Compound, Space group, Functional, Unscreened plasma frequency [eV], √⟨v_F²⟩ [×10⁵ m/s], Resistivity–mean free path product (ρλ) [×10⁻¹⁶ Ω m²], Smallest principal plasma frequency [eV], Highest plasma frequency ω_p in any direction [eV], Figure of merit ρλ along the optimal transport axis [×10⁻¹⁶ Ω m²]
BaAgInGe2, No. 119, r2SCAN, 2.89, 6.14, 39.2, 2.86, 2.93, 36.4